{"formula": "monoclinic ZrO2", "sg": "P21/c", "case": "point defect Zr_i, total spin moment of 1 μB in the +3 charge state and 0 μB in the +2 charge state", "xc": "HISS + one-dimensional multiphonon theory with HSE06 coupling", "remark": "other routes probably dominate; such values missed their lab check badly, and real capture can be far faster", "direct NMP electron capture cross section, 300 K, charge state +3 [cm²]": 2.7e-16}
{"formula": "Ru(CH2CHCHCH2)(CO)3* → Ru(CH2CHCHCH)(CO)3* + H* on Ru(0001) precovered with 10.1 O/nm²", "case": "supercell area of 1.59 nm²", "xc": "rev-vdW-DF2", "remark": "this method missed its lab check on clean surfaces' barriers", "ETS relative to the gas-phase reactant [eV]": -0.55, "difference in gas-referenced transition-state energy between the covered and clean surfaces (covered − clean) [eV]": 3.38}
{"formula": "ZnO in the flat-layer P6_3/mmc-type hexagonal structure (planarity imposed), 25% of cation sites occupied by Ca", "case": "+1% biaxial strain relative to the wurtzite phase's (0001) plane, one Zn36Ca12O48 SQS cell", "xc": "r2SCAN+rVV10", "volume per cation [Å³]": 23.84, "c-to-a ratio": 1.396, "mean in-plane stress (tensile positive) [GPa]": -9.4}
{"formula": "Ti substituting for Si at the coincidence interface of tetragonal MoSi2(110) with Ta-terminated WC-type TaN(0001)", "case": "one solute per 0.71 nm² of interface, lattice-matched at 4:9 surface cells with a 0.1° twist, mismatch strain of 2.8% and 2.5% taken up by TaN", "xc": "PBEsol", "remark": "the same calculation in r2SCAN missed its lab check; an idealized interface, with no sites tried inside the TaN; the conductor would break within itself first", "Rice-Wang ΔW_sep per solute, solute retained on the cleaved TaN surface (< 0 embrittling) [eV]": 1.52}
{"formula": "a shorted capacitor of tetragonal (P4mm) PbTiO3 (001) between Co-ended CoAl(001) electrodes", "case": "16 cation planes thick, ending in TiO2 below and PbO above, CsCl-type CoAl strained to fit the film, abrupt single-domain model, polarized away from the top interface, at the interface that the polarization points toward", "xc": "r2SCAN+rVV10", "remark": "not checked against measurements", "number of contacts per unit area between film Ti and electrode Al atoms [per nm²]": 6.6, "smallest interatomic separation between film-side Ti and electrode-side Al [angstrom]": 3.06, "mean separation of film Ti and electrode Al atoms in contact across the interface [angstrom]": 3.06}
{"formula": "W(NtBu)2(NMe2)2 adsorbed on Si(111), with one Cl on each top Si atom", "case": "molecular adsorbate, areal density 0.65 nm⁻²", "xc": "r2SCAN+rVV10", "remark": "the gap nearly closes, so it's sensitive to the cell and method", "adsorbate charge state from Bader charge analysis (net charge, electron gain negative) [e]": 0.03, "ΔE_vac on adsorption [eV]": -0.06}
{"formula": "α-cristobalite SiO2(101) with 4.9 single silanols per nm²", "case": "band of the antisymmetric C-H stretch of CH3 bonded to Si (6 modes per cell) at the reacting site before the step O-SiMe3* + ZrCl4 → O-ZrCl3* + SiMe3Cl (earlier: SiMe3(NMe2) binds at O-H and loses NMe2 as HNMe2), 1.6 nm² cell", "xc": "rev-vdW-DF2", "remark": "not checked against measurements", "IR band intensity per simulation cell (electric field along the surface normal) [km/mol]": 14}
{"formula": "4H-SiC", "sg": "P63mc", "case": "C_Si-Ti_Si associate, most stable geometry for each charge state", "xc": "HSE06", "remark": "not checked against measurements", "V_rel (q = 0) [Å³]": -5.1, "slope of the defect formation energy versus biaxial strain in the (001) plane (tensile positive) for charge state 0 [meV/%]": 84, "strain sensitivity of the defect formation energy under [100] uniaxial tensile stress, signed minimum over orientations (q = 0) [meV/%]": 2, "strain derivative of the defect formation energy for uniaxial stress along [100] (tensile strain positive), charge state 0, maximum over defect orientations [meV/%]": 50}
{"formula": "zero-bias MIM junction of FE Hf0.5Zr0.5O2(001) (Pca2_1) with Mo(110) on both sides", "case": "8 cation layers thick, ordered alloy, bcc Mo strained to match the film, abrupt interfaces, single domain, polarization relative to cubic fluorite, 1/6 extra O per outermost cation at the top interface, P pointing away from that interface", "xc": "r2SCAN+rVV10", "remark": "not checked against measurements", "through-thickness electric field in the film (positive along P, negative against it) [MV/cm]": 1.2}
{"formula": "NiSi", "sg": "Pnma", "case": "P migration by the interstitial mechanism, at rest P takes a site of Si and pushes that atom out, in the fastest direction, along [010]", "xc": "PBEsol + harmonic transition-state theory on rescaled r2SCAN geometries and vibrations", "remark": "not checked against measurements; the lowest interstitial has a host atom off its site, which may take a high barrier to reach; in the undisturbed crystal it would dissolve less, bind to vacancies much more strongly and perhaps move faster; one saddle of the network is mostly a move of host atoms, with an assumed prefactor; most of the impurity would be trapped at vacancies, so a measured diffusivity would be lower; reaching this path from the most stable site may cost more", "log10 of the diffusion coefficient in m²/s at 100 °C": -26.3, "log10 of the diffusion coefficient in m²/s at 400 °C": -17.9, "log10 of the diffusion coefficient in m²/s at 800 °C": -14.0, "activation energy for diffusion from the Arrhenius slope at 400 °C [eV]": 1.40, "log₁₀[D₀/(m² s⁻¹)] at 400 °C": -7.4}
{"formula": "Si dangling bond (backed by two Si and one O) with added H near the interface of Al-doped HfO2/SiO2 on Si(001)", "case": "depth 0.6 Å in the Si, upper (001) face against SiO2, interface 1", "xc": "r2SCAN", "remark": "one site in one model; a lower structure may be missing; the same calculation in HSE06 missed its lab check", "energy released on binding a free H atom, with the defect in charge state 0 both before and after [eV]": 3.64, "energy required to remove H as a free atom with EF at the top of the Si valence band [eV]": 3.57, "binding energy Eb with respect to a free H atom (EF at Si mid-gap, Eb > 0 if bound) [eV]": 3.64, "dissociation energy to release a free H atom with the Fermi level at the CBM of Si (positive if bound) [eV]": 3.64}
{"formula": "the gas-phase dissociation Ta(OMe)3 → Ta(OMe)2 + OCH3", "xc": "CCSD(T)//ωB97X-D3(BJ)", "remark": "not checked against measurements; a ground state's spin is unsure", "bond dissociation energy (BDE) at 0 K [eV]": 4.86}